DFT results

CsCoBr3 (space group P63/mmc) was studied in r²SCAN+rVV10, where its calculated Eg^dir equals 1.18 eV.

Within HSE06 hybrid DFT, the barium magnesium arsenide BaMg2As2 (space group I4/mmm) is found to have a calculated Eg^dir of 1.71 eV and a mass per unit volume of 4.32 g/cc.

In the lab, TlSbS2 (P-1) shows a smallest direct gap of 1.69 eV (300 K, reflectivity). thallium antimony sulfide (space group C2/c) was studied in HSE06 hybrid DFT, where its calculated Eg^dir equals 1.67 eV.

the iron aluminum oxide Fe3AlO6 (space group Pna2_1) was studied in HSE06 hybrid DFT, where its calculated Eg^dir equals 3.53 eV and its mass per unit volume equals 4.75 g/cc.

Within HSE06 hybrid DFT, Zn4GaAsS4 (space group I-4) is found to have a calculated Eg^dir of 2.48 eV.

Cs2TiI6 (space group Fm-3m) was studied in HSE06 hybrid DFT, where its calculated Eg^dir equals 1.81 eV.

the rubidium cobalt fluoride RbCo2F7 (space group I4_1/amd) was studied in r²SCAN+U, where its calculated Eg^dir equals 2.70 eV.

the lithium copper nitride Li2CuN (space group P-3m1) was studied in HSE06 hybrid DFT, where its calculated Eg^dir equals 0.96 eV.